DFT results

Calculations on the 193Ir Mössbauer parameters of Hf$_{5}$Ir$_{3}$ (P6$_{3}$/mcm, hexagonal) with DFT-r2SCAN yield a ΔE$_{Q}$(Ir) of -0.79 mm/s, a principal EFG component V$_{zz}$ at the Ir site of -4.76 ×10²¹ V/m² and an Ir quadrupolar asymmetry parameter η$_{Q}$ of 0.68.
Calculations on the 197Au Mössbauer spectrum of Gd2Au2Sn (P4/mbm) with DFT-r2SCAN yield a ΔE$_{Q}$(Au) of 1.71 mm/s, a principal EFG component V$_{zz}$ at the Au site of 14.0 ×10²¹ V/m² and an Au quadrupolar asymmetry parameter η$_{Q}$ of 1.
Calculations on the 193Ir Mössbauer parameters of IrAu$_{2}$Sn$_{6}$ (Immm, orthorhombic) with DFT-r2SCAN yield a ΔE$_{Q}$(Ir) of -0.19 mm/s, a principal EFG component V$_{zz}$ at the Ir site of -1.21 ×10²¹ V/m² and an Ir quadrupolar asymmetry parameter η$_{Q}$ of 0.47.
Calculations on the 197Au Mössbauer parameters of La$_{2}$PtAu (Pmc2$_{1}$, orthorhombic) with DFT-r2SCAN yield a ΔE$_{Q}$(Au) of 1.75 mm/s, a principal EFG component V$_{zz}$ at the Au site of 15.1 ×10²¹ V/m² and an Au quadrupolar asymmetry parameter η$_{Q}$ of 0.77.
Calculations on the 197Au Mössbauer parameters of Cu$_{2}$AuAl$_{2}$ (C2/m, monoclinic) with DFT-r2SCAN yield a ΔE$_{Q}$(Au) of -1.45 mm/s, a principal EFG component V$_{zz}$ at the Au site of -12.3 ×10²¹ V/m² and an Au quadrupolar asymmetry parameter η$_{Q}$ of 0.82.
Calculations on the 193Ir Mössbauer parameters of Sc$_{2}$TiNiIr$_{2}$Al$_{3}$ (Amm2, orthorhombic) with DFT-r2SCAN yield a ΔE$_{Q}$(Ir) of 3.95 mm/s, a principal EFG component V$_{zz}$ at the Ir site of 23.4 ×10²¹ V/m² and an Ir quadrupolar asymmetry parameter η$_{Q}$ of 0.77.
With r²SCAN+rVV10, we obtain for the 197Au Mössbauer parameters of Ba$_{4}$AuAsO (Cmcm, orthorhombic) a ΔE$_{Q}$(Au) of 3.82 mm/s, a principal EFG component V$_{zz}$ at the Au site of 35.9 ×10²¹ V/m² and an Au quadrupolar asymmetry parameter η$_{Q}$ of 0.13.
Calculations on the 197Au Mössbauer parameters of SrAu$_{2}$SiTe$_{4}$ (I222, orthorhombic) with r²SCAN+rVV10 yield a ΔE$_{Q}$(Au) of -3.79 mm/s, a principal EFG component V$_{zz}$ at the Au site of -35.7 ×10²¹ V/m² and an Au quadrupolar asymmetry parameter η$_{Q}$ of 0.08.
With r²SCAN+rVV10, we obtain for the 197Au Mössbauer parameters of Y$_{8}$Au$_{3}$Te$_{4}$Se (R-3m, rhombohedral) a ΔE$_{Q}$(Au) of 2.14 mm/s, a principal EFG component V$_{zz}$ at the Au site of 18.9 ×10²¹ V/m² and an Au quadrupolar asymmetry parameter η$_{Q}$ of 0.65.
With DFT-r2SCAN, we obtain for the 197Au Mössbauer spectrum of AuNV3 (Pm-3m) a ΔE$_{Q}$(Au) of -0.13 mm/s, a principal EFG component V$_{zz}$ at the Au site of -1.24 ×10²¹ V/m² and an Au quadrupolar asymmetry parameter η$_{Q}$ of 0.00.
Calculations on the 193Ir Mössbauer parameters of IrPdZn$_{6}$ (Pmm2, orthorhombic) with DFT-r2SCAN yield a ΔE$_{Q}$(Ir) of -0.93 mm/s, a principal EFG component V$_{zz}$ at the Ir site of -5.45 ×10²¹ V/m² and an Ir quadrupolar asymmetry parameter η$_{Q}$ of 0.80.
Calculations on the 193Ir Mössbauer spectrum of MnFeIr2 (P4/mmm) with DFT-r2SCAN yield a ΔE$_{Q}$(Ir) of 2.25 mm/s, a principal EFG component V$_{zz}$ at the Ir site of 14.2 ×10²¹ V/m² and an Ir quadrupolar asymmetry parameter η$_{Q}$ of 0.41.
Calculations on the 197Au Mössbauer spectrum of CaLa3Au4 (I4/mmm) with DFT-r2SCAN yield a ΔE$_{Q}$(Au) of -0.14 mm/s, a principal EFG component V$_{zz}$ at the Au site of -1.20 ×10²¹ V/m² and an Au quadrupolar asymmetry parameter η$_{Q}$ of 0.71.
Calculations on the 197Au Mössbauer spectrum of Zr12AuAl3 (P4/mmm) with DFT-r2SCAN yield a ΔE$_{Q}$(Au) of 0.14 mm/s.
Calculations on the 197Au Mössbauer parameters of Sr$_{2}$Au$_{6}$In (P-3m1, trigonal) with DFT-r2SCAN yield a ΔE$_{Q}$(Au) of -1.06 mm/s, a principal EFG component V$_{zz}$ at the Au site of -9.76 ×10²¹ V/m² and an Au quadrupolar asymmetry parameter η$_{Q}$ of 0.37.
With r²SCAN+rVV10, we obtain for the 193Ir Mössbauer parameters of La$_{4}$IrAsTe$_{2}$ (P2/m, monoclinic) a ΔE$_{Q}$(Ir) of 6.87 mm/s, a principal EFG component V$_{zz}$ at the Ir site of 43.7 ×10²¹ V/m² and an Ir quadrupolar asymmetry parameter η$_{Q}$ of 0.34.
With r²SCAN+rVV10, we obtain for the 197Au Mössbauer spectrum of AuTeCl (P21/c) a ΔE$_{Q}$(Au) of 2.02 mm/s, a principal EFG component V$_{zz}$ at the Au site of 18.9 ×10²¹ V/m² and an Au quadrupolar asymmetry parameter η$_{Q}$ of 0.15.
With DFT-r2SCAN, we obtain for the 197Au Mössbauer parameters of CaAuGa$_{3}$ (Cmcm, orthorhombic) a ΔE$_{Q}$(Au) of -1.49 mm/s, a principal EFG component V$_{zz}$ at the Au site of -13.8 ×10²¹ V/m² and an Au quadrupolar asymmetry parameter η$_{Q}$ of 0.33.
With DFT-r2SCAN, we obtain for the 197Au Mössbauer parameters of SrAuAl (P4/nmm, tetragonal) a ΔE$_{Q}$(Au) of 0.27 mm/s, a principal EFG component V$_{zz}$ at the Au site of 2.51 ×10²¹ V/m² and an Au quadrupolar asymmetry parameter η$_{Q}$ of 0.00.
With DFT-r2SCAN, we obtain for the 197Au Mössbauer parameters of V$_{2}$RhAu (P4/mmm, tetragonal) a ΔE$_{Q}$(Au) of 0.06 mm/s, a principal EFG component V$_{zz}$ at the Au site of 0.55 ×10²¹ V/m² and an Au quadrupolar asymmetry parameter η$_{Q}$ of 0.00.
Calculations on the 197Au Mössbauer parameters of Y$_{4}$Cu$_{2}$AuSb$_{8}$ (I-42m, tetragonal) with DFT-r2SCAN yield a ΔE$_{Q}$(Au) of -0.26 mm/s, a principal EFG component V$_{zz}$ at the Au site of -2.49 ×10²¹ V/m² and an Au quadrupolar asymmetry parameter η$_{Q}$ of 0.00.
Calculations on the 193Ir Mössbauer spectrum of PtIrSe4 (P2/m) with r²SCAN+rVV10 yield a ΔE$_{Q}$(Ir) of 1.75 mm/s, a principal EFG component V$_{zz}$ at the Ir site of 11.4 ×10²¹ V/m² and an Ir quadrupolar asymmetry parameter η$_{Q}$ of 0.02.
Calculations on the 193Ir Mössbauer parameters of SrLaIrO$_{6}$ (P-31c, trigonal) with DFT-r2SCAN yield a ΔE$_{Q}$(Ir) of 1.33 mm/s, a principal EFG component V$_{zz}$ at the Ir site of 8.61 ×10²¹ V/m² and an Ir quadrupolar asymmetry parameter η$_{Q}$ of 0.00.
Calculations on the 193Ir Mössbauer parameters of Sr$_{3}$Ir$_{2}$Ga$_{4}$ (C2/m, monoclinic) with DFT-r2SCAN yield a ΔE$_{Q}$(Ir) of -1.51 mm/s, a principal EFG component V$_{zz}$ at the Ir site of -8.65 ×10²¹ V/m² and an Ir quadrupolar asymmetry parameter η$_{Q}$ of 0.92.